Computed values

formula	case	method	remark	result
α-cristobalite SiO2(101) with 4.9 Q3 silanols (single Si-OH) per nm²	reaction O-Hf(NEtMe)3* + H → O-Hf(NEtMe)2(NMeCHMe)* + H2 (hydrogen abstraction by a radical; following O-H* + Hf(NEtMe)4 → O-Hf(NEtMe)3* + HNEtMe; the grafted Hf is bonded to one O and one OH of the surface), 1.63 nm² simulation cell	r2SCAN+rVV10	not checked against measurements; no saddle was found	Ea (relative to the path's starting point) 0.00 eV; overall kinetic barrier for reaction and desorption (largest cumulative climb between any state and a later one) 0.05 eV
Si(111) with a single hydrogen atom chemisorbed on each first-layer silicon atom	etch step (*Si)GeH(OH)2 + HF(g) + H2O(g) → *SiH + GeHF(OH)2(g) + H2O(g) (HF breaking the last Ge-Si back bond, with H2O as the proton's relay), lateral cell size: 1.15 nm²	r2SCAN+rVV10	this method missed its lab check on barriers	E(TS) − E(adsorbed reactants) 2.03 eV; E(TS) − E(separated reactants) 0.83 eV; reverse activation barrier with respect to the adsorbed final state 1.79 eV; overall barrier height (greatest energy of any state above any preceding one, desorption steps included) 2.03 eV